Calculated properties

BiSb3TeSe5, sheet by PBEsol+D3(BJ) (remark: doubtful: it includes the strain energy of another functional's geometry) -> mixing energy relative to isostructural BiSb₃Te₆ and BiSb₃Se₆ sheets 21.30 meV atom⁻¹
BiSb₃Te₂Se₄, ultrathin sheet by DFT (PBEsol) -> mixing energy relative to isostructural BiSb₃Te₆ and BiSb₃Se₆ sheets 15.43 meV atom⁻¹